Computed values

At the PBEsol level, O on the N site (ON) in antiferroelectric NaCN (1 out of 16) shows a net μ_spin per cell of 1 μB and a highest spin moment of any atom of 0.174 μB.
According to mBEEF, vanadium on the Si site in pyrite-type SiN2 (1 out of 16) has a net μ_spin per cell of 0.999 μB and a highest spin moment of any atom of 1.113 μB.
At the AM05 level, Si substituting for Ni (site 2 of 2) in alpha-NiMoO4 [C2/m] (1 in 4) shows a net μ_spin per cell of 4 μB and a highest spin moment of any atom of 1.272 μB.
At the PBEsol level, Hg on the Al site (HgAl) (site 1 of 2) in monoclinic ordered Sc0.625Al0.375N [P2/m, #10] (1 out of 6) (remark: doubtful: the moment doesn't fit the electron count, so bands are partly filled on this k-mesh) shows a net μ_spin per cell of 0.649 μB and a highest spin moment of any atom of 0.097 μB.
At the PBEsol level, C on the N site (CN) (5-fold site) in hexagonal Mg3N2 [P63/mmc, #194] (1 out of 28) shows a net μ_spin per cell of 1 μB and a highest spin moment of any atom of 0.456 μB.
At the r2SCAN+D3(BJ) level, La on the Sr site (LaSr) in orthorhombic SrO2 [Cmcm, #63] (1 out of 12) shows a net μ_spin per cell of 1 μB and a highest spin moment of any atom of 0.492 μB.
At the MS-B86bl level, a neutral Ta-site vacancy (VTa) (site 1 of 3) in monoclinic Ta3Nb3AsP5 [Cm, #8] (36 atoms/cell) shows a net μ_spin per cell of 0.954 μB and a highest spin moment of any atom of 0.087 μB.
According to PBEsol, Se substituting for Cl (next to 2 Cd and 2 Sr) in SrPbCdO2Cl2 [Cm] (1 in 8) has a net μ_spin per cell of 0.966 μB and a highest spin moment of any atom of 0.285 μB.
At the r2SCAN level, vanadium on the W site (site 2 of 2) in hexagonal ordered W0.5Mo0.5S1.5Se0.5 [P-6m2, #187] (1 out of 6) (remark: doubtful) shows a net μ_spin per cell of 0.213 μB and a highest spin moment of any atom of 0.154 μB.
At the optB86b-vdW level, La on the Sr site (LaSr) in trigonal ordered Ba0.5Sr0.5SO4 [P-3m1, #164] (x_La = 25%) shows a net μ_spin per cell of 0.989 μB and a highest spin moment of any atom of 0.294 μB.
According to r2SCAN, Ru substituting for Mg (4-fold site) in Mg3BN3 [P63/mmc] (1 in 18) has a net μ_spin per cell of 4 μB.
At the PBEsol+U level, neutral interstitial H (H_i) in rhombohedral MgNiO3 [R-3, #148] (40 atoms/cell) shows a net μ_spin per cell of 1 μB and a highest spin moment of any atom of 1.053 μB.
According to vdW-DF2, Mn on the Ca site (MnCa) in orthorhombic Ca2Ga2O5 [Ima2, #46] (1 out of 8) has a net μ_spin per cell of 5 μB and a highest spin moment of any atom of 4.439 μB.
According to optPBE-vdW, N substituting for O (4-fold site) in Zn2SiO4 [P-3m1] (12.5% N) has a net μ_spin per cell of 1 μB and a highest spin moment of any atom of 0.380 μB.
At the LDA level, N substituting for O in SrRuOsO6 [P312] (5.56% N) (remark: doubtful: the moment doesn't fit the electron count, so bands are partly filled on this k-mesh) shows a net μ_spin per cell of 0.657 μB and a highest spin moment of any atom of 0.644 μB.
At the r2SCAN+rVV10 level, Zn on the Tl site (ZnTl) (site 1 of 2) in orthorhombic FrTl3I4 [Cmmm, #65] (1 out of 12) shows a net μ_spin per cell of 1 μB and a highest spin moment of any atom of 0.513 μB.